Calculated properties

CaCoCuGe2 (I-4m2) was studied in r²SCAN, where its resistivity times mean free path along worst axis equals 22.1 ×10⁻¹⁶ Ω m². Within r²SCAN+rVV10, InIr2Te3 (P-3m1) is found to have a resistivity times mean free path along worst axis of 29.1 ×10⁻¹⁶ Ω m². Within r²SCAN, UCuSb2 (P21/m) is found to have a resistivity times mean free path along worst axis of 50.1 ×10⁻¹⁶ Ω m² and a spin polarisation of current of -58 %. ScHfP2 (I41/amd) was studied in r²SCAN, where its resistivity times mean free path along worst axis equals 16.7 ×10⁻¹⁶ Ω m². LaGa2Al4 (Cmmm) was studied in r²SCAN, where its resistivity times mean free path along worst axis equals 12.8 ×10⁻¹⁶ Ω m². Within r²SCAN, VFe11Si4 (R-3m) is found to have a resistivity times mean free path along worst axis of 99.1 ×10⁻¹⁶ Ω m². Sr2Ir4ZnSn3 (P-4m2) was studied in r²SCAN, where its resistivity times mean free path along worst axis equals 30.2 ×10⁻¹⁶ Ω m². ZrNiSiP (P4/nmm) was studied in r²SCAN, where its resistivity times mean free path along worst axis equals 46.3 ×10⁻¹⁶ Ω m² and its spin polarisation of current equals 13 %.